| formula | space group | case | functional | surface-state fraction GSS/G of the ballistic conductance (states over 75% localised within 5 Å of the surface) [%] |
|---|---|---|---|---|
| tetragonal Al3Zr | I4/mmm | freestanding 3.66-nm-thick (001)-oriented thin film, D023 structure, 25 atomic layers, both faces Al-terminated and cut 2.14 Å above the next Al/Zr layer, 300 K, current along [010], by projection on atomic spheres | r2SCAN | 11 |